Simulation summary

## Tl3Ca2SbO6 in C2/m
r2SCAN results
mean Bader charge on thallium atoms: 0.66 e
mean Bader charge on calcium atoms: 1.58 e
mean Bader charge on antimony atoms: 2.95 e
mean Bader charge on oxygen atoms: -1.35 e

## FrLuO2 in P63/mmc
r2SCAN results
mean Bader charge on francium atoms: 0.79 e
mean Bader charge on lutetium atoms: 2.17 e
mean Bader charge on oxygen atoms: -1.48 e

## Ag3P2O7 in Imma
r2SCAN results
mean Bader charge on silver atoms: 0.85 e
mean Bader charge on phosphorus atoms: 3.85 e
mean Bader charge on oxygen atoms: -1.47 e

## Zr3Al5 in Pmmm
r2SCAN results
mean Bader charge on zirconium atoms: 0.81 e
mean Bader charge on aluminum atoms: -0.48 e

## Nb3Rh in Fm-3m
r2SCAN results
mean Bader charge on niobium atoms: 0.49 e
mean Bader charge on rhodium atoms: -1.46 e

## LiNpCu2P2 in P-3m1
r2SCAN results
mean Bader charge on lithium atoms: 0.86 e
mean Bader charge on neptunium atoms: 1.55 e
mean Bader charge on copper atoms: 0.05 e
mean Bader charge on phosphorus atoms: -1.25 e

## Sr6Mg3Zn in P21/m
r2SCAN results
mean Bader charge on strontium atoms: 1.06 e
mean Bader charge on magnesium atoms: -1.46 e
mean Bader charge on zinc atoms: -1.97 e

## Hf6SnBi in Pm-3
r2SCAN results
mean Bader charge on hafnium atoms: 0.50 e
mean Bader charge on tin atoms: -1.56 e
mean Bader charge on bismuth atoms: -1.47 e

## TiCoCuGa in F-43m
r2SCAN results
mean Bader charge on titanium atoms: 1.34 e
mean Bader charge on cobalt atoms: -0.67 e
mean Bader charge on copper atoms: -0.57 e
mean Bader charge on gallium atoms: -0.10 e

## C15H5BBr2Cl4F2N2O in P-1
r²SCAN+rVV10 results
mean Bader charge on chlorine atoms: -0.15 e
mean Bader charge on fluorine atoms: -0.86 e

## C17H15ClO2S in P-1
r²SCAN+rVV10 results
mean Bader charge on carbon atoms: 0.03 e
mean Bader charge on hydrogen atoms: 0.05 e
mean Bader charge on oxygen atoms: -1.24 e
mean Bader charge on sulfur atoms: 1.41 e
mean Bader charge on chlorine atoms: -0.25 e

## La2Ru2In3 in P-1
r2SCAN results
mean Bader charge on lanthanum atoms: 1.22 e
mean Bader charge on ruthenium atoms: -1.03 e
mean Bader charge on indium atoms: -0.13 e

## C15H10N4O2 in P-1
r²SCAN+rVV10 results
mean Bader charge on carbon atoms: 0.29 e
mean Bader charge on hydrogen atoms: 0.09 e
mean Bader charge on oxygen atoms: -1.20 e
mean Bader charge on nitrogen atoms: -0.71 e

## Mn2Rh3Ga in Cmmm
r2SCAN results
mean Bader charge on manganese atoms: 0.84 e
mean Bader charge on rhodium atoms: -0.75 e
mean Bader charge on gallium atoms: 0.57 e

## AgBi2IrO8 in Cmmm
r2SCAN results
mean Bader charge on silver atoms: 1.12 e
mean Bader charge on bismuth atoms: 2.33 e
mean Bader charge on iridium atoms: 2.19 e
mean Bader charge on oxygen atoms: -1.00 e

## MnTiS4 in P2/m
r²SCAN+rVV10 results
mean Bader charge on manganese atoms: 1.33 e
mean Bader charge on titanium atoms: 1.87 e
mean Bader charge on sulfur atoms: -0.80 e

## Sr3Pt2Cu4 in C2/m
r2SCAN results
mean Bader charge on strontium atoms: 1.39 e
mean Bader charge on platinum atoms: -1.33 e
mean Bader charge on copper atoms: -0.38 e

## Y5InGe2 in I4/mcm
r2SCAN results
mean Bader charge on yttrium atoms: 1.42 e
mean Bader charge on indium atoms: -2.56 e
mean Bader charge on germanium atoms: -2.19 e

## C11H6F5NO2 in P-1
r²SCAN+rVV10 results
mean Bader charge on carbon atoms: 0.55 e
mean Bader charge on hydrogen atoms: 0.17 e
mean Bader charge on oxygen atoms: -1.23 e
mean Bader charge on nitrogen atoms: -1.26 e
mean Bader charge on fluorine atoms: -0.67 e

## C19H11N3 in P-1
r²SCAN+rVV10 results
mean Bader charge on carbon atoms: 0.15 e
mean Bader charge on hydrogen atoms: 0.08 e
mean Bader charge on nitrogen atoms: -1.26 e

## Cs3YSb2 in Ibam
r²SCAN+rVV10 results
mean Bader charge on cesium atoms: 0.70 e
mean Bader charge on yttrium atoms: 1.66 e
mean Bader charge on antimony atoms: -1.87 e

## Mg4AgAu15 in P4/mmm
r2SCAN results
mean Bader charge on magnesium atoms: 1.65 e
mean Bader charge on silver atoms: 0.28 e
mean Bader charge on gold atoms: -0.46 e

## LiZr3In4 in P4/mmm
r2SCAN results
mean Bader charge on lithium atoms: 0.84 e
mean Bader charge on zirconium atoms: 0.88 e
mean Bader charge on indium atoms: -0.87 e

## Y4GeCBi in Cmcm
r2SCAN results
mean Bader charge on yttrium atoms: 1.63 e
mean Bader charge on germanium atoms: -2.25 e
mean Bader charge on carbon atoms: -2.32 e
mean Bader charge on bismuth atoms: -1.94 e

## C11H16NO5P in P21
r²SCAN+rVV10 results
mean Bader charge on carbon atoms: 0.11 e
mean Bader charge on hydrogen atoms: 0.21 e
mean Bader charge on phosphorus atoms: 3.63 e
mean Bader charge on oxygen atoms: -1.40 e
mean Bader charge on nitrogen atoms: -1.16 e

## Mg3Ir2Ga9 in Immm
r2SCAN results
mean Bader charge on magnesium atoms: 1.61 e
mean Bader charge on iridium atoms: -1.45 e
mean Bader charge on gallium atoms: -0.21 e

## Ti8VGa2 in Immm
r2SCAN results
mean Bader charge on titanium atoms: 0.60 e
mean Bader charge on vanadium atoms: -1.27 e
mean Bader charge on gallium atoms: -1.79 e

## C6H6Cl2KNO3S in P21/c
r²SCAN+rVV10 results
mean Bader charge on chlorine atoms: -0.15 e

## Pd3ZnB in Cmmm
r2SCAN results
mean Bader charge on palladium atoms: -0.23 e
mean Bader charge on zinc atoms: 0.43 e
mean Bader charge on boron atoms: 0.25 e

## C7H11MnN2O4P in P21
r²SCAN+rVV10 results
mean Bader charge on nitrogen atoms: -1.24 e
mean Bader charge on hydrogen atoms: 0.20 e
mean Bader charge on manganese atoms: 1.55 e
mean Bader charge on carbon atoms: 0.14 e
mean Bader charge on phosphorus atoms: 3.68 e
mean Bader charge on oxygen atoms: -1.48 e

## CaTiIrO6 in P-31c
r2SCAN results
mean Bader charge on calcium atoms: 1.67 e
mean Bader charge on titanium atoms: 2.34 e
mean Bader charge on iridium atoms: 2.30 e
mean Bader charge on oxygen atoms: -1.05 e

## Ba2AgIn3 in Cm
r2SCAN results
mean Bader charge on barium atoms: 1.19 e
mean Bader charge on silver atoms: -0.72 e
mean Bader charge on indium atoms: -0.56 e